scandium trialuminide (space group Pm3̄m), one C atom captured by the Sc monovacancy, C coordination: 4 Al + 1 Sc, vacancy E_f included, C ref.: CH₄ with H₂ evolved, Sc ref.: pure element / r2SCAN+rVV10 on rescaled r2SCAN geometries (remark: not checked against measurements; a site further from the vacancy may bind it more) / solution energy E_sol excluding zero-point energy 4.88 eV / ΔE_sol (with r2SCAN ZPE correction) 4.32 eV
CH₂-bridged OSG (SiCOH) with CH₂ at 25% of the bridging sites (modeled as Si₃₂C₁₆O₄₈H₃₂), one CO molecule, most stable site in a single supercell, center 2.88 Å from the nearest unperturbed host atom, shortest guest–host distance d(O–H) = 2.58 Å / PBE0-D3(BJ) on r2SCAN+rVV10 geometries (remark: not checked against measurements; the glass is a bond-switching model) / gas insertion energy E_ins (w.r.t. the free gas, negative for binding) -0.34 eV